Computed values

## the gas-phase dissociative ionization e⁻ + YCl3(NMe3) → YCl3⁺ + NMe3 + 2 e⁻
PBE0-D3(BJ)//ωB97X-D3(BJ) results
remark: not checked against measurements
thermochemical threshold at 0 K: 12.12 eV

## magnesium oxide (MgO), Li–Li complex (Li_Mg–Li_Mg), charge -1, spin 1/2, about C2v symmetry, nucleus: Mg with 6 O at 2.04 to 2.13 Å, 2.1 Å from the atom with the most spin, mean of 2 alike
HSE results
remark: HSE06, which gave the structure, may spread the hole too far; the sign means little, as η is near 1
²⁵Mg quadrupolar coupling constant CQ: 2.26 MHz
ηQ: 0.98

## β-Ga2O3 (C2/m), S on O's site next to a vacancy of Ga, on the Ga site with 4 O neighbours at a mean 1.84 Å and the O site with 3 Ga neighbours at a mean 1.91 Å, net spin 0 μB at charge -1 and 1 μB at charge -2, in a metastable form at charge -1
HISS results
remark: the same atoms are lower as another defect; a lower electronic state was found; one charge is never the lowest (negative U); one vibration describes it poorly; such values missed their lab check
dimensionless Huang–Rhys coupling constant S for the defect relaxing in charge state -1 from its charge -2 geometry: 40
effective phonon energy ħΩ in charge state -1, along the -1/-2 configuration coordinate: 67 meV
effective phonon energy ħΩ in charge state -2, along the -1/-2 configuration coordinate: 39 meV

## cubic titanium carbide, Mg substitutional on Ti (Mg_Ti)
RPBE results
remark: not checked against measurements
isotropic elastic dipole (positive for lattice expansion): 4.5 eV

## an O vacancy with added NH near the interface of orthorhombic HfO2(100) on amorphous SiO2, 0.3 Å into the orthorhombic HfO2 from interface 1
HSE results
remark: one site in one model; the passivant doesn't stay bonded at the defect; includes a wider rearrangement of the stack; its depth differs with its charge; this method missed its lab check
Fermi energy, from the orthorhombic HfO2 VBM, at which charge states +4 and +3 are equally stable: 1.09 eV
Fermi energy, from the orthorhombic HfO2 VBM, at which charge states +3 and 0 are equally stable: 1.75 eV

## hexagonal lanthanum oxide, Si–Ge complex (Si_La–Ge_La), charge -1, spin 1/2, about C1 symmetry, nucleus: O with 1 Ge at 1.95 Å and 3 La at 2.40 to 2.43 Å, 1.95 Å from the atom with the most spin
PBEsol on HSE06 geometries results
remark: this charge is never the stable one
¹⁷O hyperfine coupling (Axx + Ayy + Azz)/3: -0.93 MHz
¹⁷O anisotropic HFCC A_aniso (A∥ = A_iso + 2A_aniso): -7.46 MHz
electric quadrupole interaction constant eQV_zz/h of O-17: -2.92 MHz
net spin within the atom's Voronoi cell: 0.060 electrons

## aqueous cleavage of the Si-H bond of Si(OSiH3)(SiH3)2-H (a cluster model of silicon's native oxide) by F⁻ with NH4⁺, 3 more waters included explicitly, 1 mol dm⁻³ etchant with its components already associated, proceeds associatively
PBE0-D3(BJ)/SMD//B3LYP-D4 results
remark: this method missed its lab check
effective activation Gibbs energy at 25 °C (maximum rise above the lowest preceding minimum, reactants included): 69.3 kJ/mol
log10 of the Eyring rate constant per bond (s⁻¹) at 25 °C and 1 M preassociated etchant: 0.7

## bare Nb(110) following iodine adsorption, 1.1 × 10¹⁴ cm⁻² I added, in-plane supercell area: 0.92 nm2
r2SCAN+rVV10 results
remark: from a provisional projection
initial-state average ICOHP of the back bonds to Nb left unbroken, for surface Nb that gains 1 added I neighbors: -2.13 eV
back-bond strength as mean ICOHP after modification, intact Nb–Nb bonds of surface Nb bonded to 1 added I: -2.01 eV

## amorphous indium-zinc oxide (1:2 In:Zn), O atom (of those within 4 Å) whose 1s level changes most at an O vacancy holding one H (charge +1)
LAK ΔSCF on r2SCAN geometries results
remark: not checked against measurements; a learned potential made the glass; without the cell's charged background, about 0.2 eV higher per unit of positive charge; some sites include a lasting rearrangement of the glass
average O 1s binding energy shift of 21 sites with respect to the O average in the defect-free film: 0.06 eV
O 1s BE shift vs. the defect-free film's O mean (lowest of 21 sites): -0.89 eV
shift in O 1s core-electron binding energy (ΔCEBE) from the O average of the film without defects, maximum of 21 sites: 0.38 eV
O 1s core-level binding energy shift relative to the O average in the defect-free film, averaged over the 4 sites bonded to 2 In and 1 Zn: -0.15 eV
O 1s core-level binding energy shift relative to the O average in the defect-free film, averaged over the 7 sites bonded to 2 In and 2 Zn: 0.07 eV
O 1s core-level binding energy shift relative to the O average in the defect-free film, averaged over the 5 sites bonded to 1 In and 3 Zn: 0.22 eV

## Al_n cluster (n = 4) on silylated α-cristobalite SiO2(101) (OSiMe3 coverage 2.4 nm⁻², OH coverage 2.4 nm⁻²)
r2SCAN+rVV10 results
remark: this method missed its lab check; reactions weren't searched for, so a lower one may exist
energy of the surface-bond-breaking configuration relative to the lowest-energy intact configuration: -1.75 eV

## In2O3 in the amorphous state, one He atom, energetically preferred site in one glass model, centered 2.16 Å from the nearest atom of the unperturbed network, closest approach He–O at 2.27 Å, guest at rest
r2SCAN+rVV10 results
remark: a learned potential made the glass
highest harmonic frequency of the guest (host atoms fixed): 490 cm-1
2nd highest harmonic eigenfrequency of the guest with the glass immobilised: 300 cm-1
ω_harm of the guest (3rd highest mode, fixed host): 240 cm-1

## clean Mo(110) surface, O atom (in C11H10Co2O5; bonded to C, and to Mo of the surface; one of 2 alike) of the adsorbed product of the step CCTBA → CO* + C11H10Co2O5* (CCTBA dissociates at its Co-C bond), 0.89 nm⁻² coverage
PBEsol ΔSCF on r2SCAN+rVV10 geometries results
remark: its lab check passed, but had no case like this; the product may have lower forms
O 1s binding energy (referenced to the Fermi level, calibrated to one measured line): 531.05 eV

## wurtzite AlN co-doped with Mg (16.7% of cation sites) and Zr (16.7% of cation sites), (0001) film under +2% biaxial strain, one quasirandom Al32Mg8Zr8N48 supercell, lowest of the unconstrained polarization-reversal paths found, 48 f.u. reversed
r2SCAN+rVV10 results
VTS per cation: 23.24 Å^3
c/a ratio at the saddle point: 1.483
computed band gap (at the transition state): 2.29 eV

## the reaction SiH3CH3* → CH3* + SiH3* on Ru/Si-terminated CsCl-type RuSi(110) precovered with 6.2 CO per nm², 0.97 nm² cell
r2SCAN+rVV10//rev-vdW-DF2 results
remark: the same calculation in rev-vdW-DF2 missed its lab check on clean surfaces' barriers; the surface itself rearranges
reverse reaction barrier with respect to separately adsorbed products: 1.42 eV
apparent activation barrier, referenced to the gas-phase reactant: 0.25 eV
TS energy shift, covered minus clean surface, gas-referenced: 0.66 eV

## thermal atomic layer deposition of TiN from TiI4, followed by H2 and then NH3, on the mixed N/Ti-terminated TiN(100) surface, doses: 10 Pa for 2 s then 100 Pa for 10 s then 100 Pa for 10 s, with 5 s purges
a mean-field microkinetic model on optB88-vdW//rev-vdW-DF2 (worse than guessing on published processes) results
remark: this model missed its lab check; the model lacks some of a nitride's states, so a lack of growth may be false; no growth of TiN; that may be false, as this functional puts deposition too far uphill
net N loading per cycle at T = 100 °C: 0.00 atoms/nm²
net Ti loading per cycle at T = 100 °C: 0.00 atoms/nm²
net N loading per cycle at T = 200 °C: 0.00 atoms/nm²
net Ti loading per cycle at T = 200 °C: 0.00 atoms/nm²
net N loading per cycle at T = 300 °C: 0.00 atoms/nm²
net Ti loading per cycle at T = 300 °C: 0.00 atoms/nm²

## β-Si3N4(0001) with 6.0 NH2/nm² and 6.0 NH/nm² after substituting Cl for 4.0 NH2/nm², one impact of a neutral 25 eV Ar atom, incident along the normal, aimed at a point 0.1 Å from the highest Si atom, on a line that passes 0.53 Å from H 0.8 Å above the top and 0.93 Å from N at the top, slab at 0 K, at the moment of the greatest force on the projectile
r2SCAN molecular dynamics results
remark: the total energy wasn't well conserved; one trajectory, not a mean
kinetic energy of the projectile: 14.34 eV

## cadmium telluride (CdTe), Ge substitutional on Cd (Ge_Cd), spin magnetic moments of 1 and 0 μB in charge states +1 and 0, respectively
DD-r2SCAN + one-dimensional multiphonon theory with HSE06 coupling results
remark: from an extrapolated curve; other routes probably dominate; such values missed their lab check badly, and real capture can be far faster
direct nonradiative multiphonon electron capture cross section at room temperature, initial charge state +1: 7.1e-18 cm²

## magnesium zinc selenide MgZnSe2 (#115), Cr substitutional on Mg (Cr_Mg), ordered alloy
r2SCAN+rVV10 results
Cr local moment for q = 0 (PAW sphere): 3.36 Bohr magnetons
Cr local moment for q = -1 (PAW sphere): 3.74 Bohr magnetons

## exit-channel complex of the gas-phase Nb(CH3O)5 + Zn(C2H5)2 → Nb(C2H5)(CH3O)4 + Zn(C2H5)(CH3O) ligand exchange, spin multiplicity 1
PW6B95-D3(BJ)//ωB97X-D3(BJ) results
remark: not checked against measurements
H_rel (298 K, separated reactants as zero): -70.2 kJ/mol

## free-standing Hf0.5Zr0.5O2 slab (parent phase: tetragonal P42/nmc, orientation: (112), cation layers: 8), planes indexed in a 3.6 × 3.6 × 5.2 Å lattice, alternating hafnium and zirconium planes, 2 Cl replacing oxygen at each of 1 site(s) per 37 Å² per face
LDA on r2SCAN+rVV10 geometries results
remark: not checked against measurements; it may have no barrier to the lower form; only metastable
surface energy γ (mean of both faces, relative to the crystal and free HCl and H2O at 0 K): 0.65 J m-2
energy with respect to the bulk monoclinic (P21/c) phase and isolated HCl and H2O molecules at 0 K: 271.5 meV per cation
absolute electrostatic potential energy difference between the vacuum regions on either side of the slab: 0.10 eV

## zinc-blende cadmium sulfide (#216), Bi substitutional on S (Bi_S)
DD-RSH-CAM results
remark: this method missed its lab check on levels
no-phonon line energy for hole trapping by the defect in charge state -1: 1.89 eV
relaxation energy for hole capture in charge state -1: 0.39 eV
average phonon energy ⟨ħω⟩ for hole trapping at a defect of charge -1: 22 meV
lower bound to the Huang-Rhys S factor for hole capture at a centre in charge state -1: 17.7
classical barrier for nonradiative hole capture in charge state -1: 1.46 eV
emission peak energy for radiative hole capture in charge state -1: 1.51 eV

## Sc(acac)3 adsorbed on Al/Sc-terminated Al3Sc(111) precovered with 3.4 C2H5 per nm², 2.03 nm² cell, acac: acetylacetonate
rev-vdW-DF2 results
remark: the layer rearranges into a higher form than its reference, and a lower one may exist
longest scandium-oxygen bond length in the adsorbate: 2.24 Å
longest carbon-oxygen bond length in the adsorbate: 1.50 Å

## an O vacancy near the interface of amorphous Al2O3 on bixbyite In2O3(001), 3.0 Å into the amorphous Al2O3 from interface 1, at a site bonded to 3 Al
r²SCAN results
remark: one site in one model; one charge is only metastable; not converged with the cell's size; a lower structure may be missing; the same calculation in HSE06 missed its lab check
thermodynamic charge transition level ε(+2/+1) above the valence-band maximum of bixbyite In2O3: 4.37 eV
thermodynamic charge transition level ε(+2/0) above the valence-band maximum of bixbyite In2O3: 3.25 eV

## HfC (Fm-3m), dissolved Al, rich limits set by the pure elements or spontaneous vacancies, ignoring other compounds
r²SCAN results
remark: not checked against measurements
equilibrium interstitial diffusion activation energy Q in the Hf-rich limit, measured from its lowest-energy site: 5.23 eV
equilibrium interstitial diffusion activation energy Q in the C-rich limit, measured from its lowest-energy site: 6.68 eV